DFT results

[RS-DDH] C6H10Cl4N4Pt (P-1): computed E_g (direct) = 5.498 eV
[HSE06] Ag4Hg2Sn2SeS3Te4 (Cm): computed E_g (direct) = 0.297 eV